Simulation summary

| formula | space group | system | method | remark | result |
|---|---|---|---|---|---|
| BCl3 adsorbate on Rh(211) | - | - | rev-vdW-DF2 | - | minimum bond length from adsorbed-species chlorine to surface rhodium 2.42 angstrom; minimum bond length from adsorbed-species boron to surface rhodium 2.23 angstrom; longest Cl–B bond in the adsorbed species 1.90 angstrom |
| CF2 adsorbed on hydroxylated monoclinic HfO2(-111), with 2.3 terminal OH and 2.3 bridging OH per nm² | - | coverage 0.76 per nm², intact | r²SCAN+rVV10 | at best metastable, as a reacted form is lower in r2SCAN+rVV10; a bond of the surface opens | total Bader charge summed over the adsorbate atoms, net of nuclear charge -0.10 e; vacuum level shift ΔE_vac due to adsorption 0.35 eV |
| reaction star-C4* → CCC* + C* on Al/Ir-terminated IrAl(110) | - | star-C4: three bare carbon atoms around a fourth | r²SCAN+rVV10//rev-vdW-DF2 | the same calculation in rev-vdW-DF2 missed its lab check | activation energy from the adsorbed reactant 0.76 eV |
| hydrogen-covered silicon (001)-2×1 surface containing nonrebonded SB steps | - | reaction SiHCl3(g) + H* → SiHCl2* + HCl(g) (exchange with a surface group; the two bonds swap partners) at a surface Si atom at a step's edge, surface supercell of 4.73 nm² | HSE06-D3(BJ)//r²SCAN+rVV10 | not checked against measurements | activation energy from the adsorbed state 2.33 eV; TS energy vs. separated reactants 1.88 eV; reverse barrier height with respect to the products in their adsorbed state 1.54 eV; overall reaction barrier, maximum energy rise from any state to a subsequent state, including product desorption 2.33 eV |
| a-InGaZnO4 cooled at a rate of 270 × 10¹² K/s | - | hydroxyl's H at interstitial H (charge -1; with two electrons trapped on metals) | LAK on r²SCAN geometries | such values missed their lab check, which had only other elements; a learned potential made the glass; some sites may ionize in a larger cell; some sites aren't minima in HSE06; most sites include a lasting rearrangement of the glass; most sites are probably less stable than at charge +1 | site-averaged ²H NMR quadrupolar coupling magnitude C_Q (32 sites) 0.246 MHz; ²H quadrupole coupling e²qQ/h (C_Q), smallest magnitude among 32 sites 0.100 MHz; ²H C_Q magnitude (max. of 32 sites) 0.319 MHz; standard deviation (1σ) of the magnitude of the ²H quadrupolar coupling constant C_Q over 32 sites 0.054 MHz; unsigned quadrupolar coupling C_Q of the ²H nucleus, average of the 3 sites where its oxygen atom has bonds to 2 Ga and 1 Zn 0.235 MHz; size of the quadrupole coupling C_Q of ²H (mean over the 4 sites where its O is bonded to 2 In) 0.228 MHz |
| wurtzite GaN | P63mc | K on Ga's site | DD-RSH-CAM | - | nearest-neighbor K-N distance (charge state +1) 2.33 angstrom; potassium displacement from the lattice site in the +1 charge state 0.18 angstrom; nearest-neighbor K-N distance (charge state 0) 2.31 angstrom; potassium displacement from the lattice site in the 0 charge state 0.19 angstrom; nearest-neighbor K-N distance (charge state -1) 2.29 angstrom; potassium displacement from the lattice site in the -1 charge state 0.16 angstrom |
| isolated slab with 6 metal-atom layers built from bulk P21/c ZrO2 in the (100) orientation | - | each face with 1 O exchanged for NH per 28 Å² | r²SCAN+rVV10 | not checked against measurements | effective coordination number in cation layer 1 from the surface, averaged over both faces 5.6; effective coordination number in cation layer 2 from the surface, averaged over both faces 6.6; effective coordination number in cation layer 3 from the surface, averaged over both faces 6.7 |
| first intermediate in the aqueous cleavage of the Si-O bond of Si(OH)2-O in the ring Si(OH)2O(SiH2O)2 (a cluster model of strained SiO2) by water | - | 3 further explicit waters, in pure water, associative path; at this point: adduct | B3LYP-D4/C-PCM | - | Si-O bond distance (bond to the leaving group) 1.658 angstrom |